Calculations on neutral V_S (next to 3 In and 1 Mg) in Mg2TiIn3S8 (R-3m) (28-atom supercell) with DFT-LDA yield a total magnetic moment per cell of 1.993 μB and a highest spin magnetic moment among all atomic sites of 0.925 μB. With GGA-PBEsol, we obtain for Pb_Sn in MgTl2SnTe4 (I-42m) (site fraction 1/4) a theoretical energy gap between occupied and unoccupied states of 0.000 eV. With GGA-PBEsol, we obtain for ordered ZrAuAl0.75Ga0.25 (P-43m) a directionally averaged hole effective mass (harmonic mean) of 0.261 m0, a G_VRH of 56.25 GPa, a VRH Young's modulus of 147.3 GPa, a highest phonon frequency at q = 0 for the cell used in the calculation of 295.2 cm-1, an energy of mixing ΔE_mix (reference states: ZrAuGa and ZrAuAl, both in space group F-43m) of -0.079 meV per atom and a polycrystalline Poisson's ratio ν (Hill average) of 0.309. Calculations on a (100)-oriented surface of Cu2GeSeTe2 (Imm2) (t_film = 8.5 Å) with GGA-PBEsol yield a surface energy γ of 0.4 J m-2. With r²SCAN, we obtain for ordered Hf0.5Zr0.5NbSn (I4mm) a unit-cell edge length a of 4.046 Å, a lattice parameter c of 15.43 Å, a theoretical density of 9.110 g cm⁻³, an avg. NN distance r_NN of 2.893 Å and a minimum distance between any two atoms of 2.861 Å. Calculations on Sc3CoIn2 (P4/mmm) with r2SCAN+rVV10 yield a density of states N(E) averaged over approximately E_F ± 0.4 eV of 0.396 states/eV per atom, a spin polarization ratio near the Fermi energy of 4.44 % and a highest spin magnetic moment among all atomic sites of 1.571 μB. With r2SCAN+rVV10, we obtain for NbCo2Te3 (P21/m) a density of states N(E) averaged over approximately E_F ± 0.4 eV of 0.457 states/eV per atom, a spin polarization ratio near the Fermi energy of -43.08 % and a highest spin magnetic moment among all atomic sites of 1.632 μB. Calculations on Ni3Ga2Al (P-3m1) with BLYP yield a theoretical band gap E_g of 0.0 eV. Calculations on K4CuAgSb2 (C2/m) with SOGGA yield an electron effective mass of 0.37 m0. Calculations on MgHgI2 (R-3m) with r²SCAN yield a directionally averaged hole effective mass (harmonic mean) of 1.402 m0. Calculations on the (110) surface of Ti4TaAl5 (P4/mmm) (4.0 Å film) with HSE yield a vacuum work function of 4.0 eV. With HISS, we obtain for a (11-20)-oriented surface of LiAgC2 (P-6m2) (t_film = 5.6 Å) a theoretical lowest direct bandgap of 3.528 eV.